{"formula": "GeWO₅", "sg": "Cm", "xc": "PBEsol", "average distance from Ge to its 5 nearest neighbors [Å]": 1.898}
{"formula": "Co₄HfZrSiGe₃", "sg": "Amm2", "xc": "PBEsol", "average distance from Ge to its 5 nearest neighbors [Å]": 2.308}
{"formula": "GeSiO₄", "sg": "P2₁", "xc": "PBEsol", "average distance from Ge to its 5 nearest neighbors [Å]": 2.021}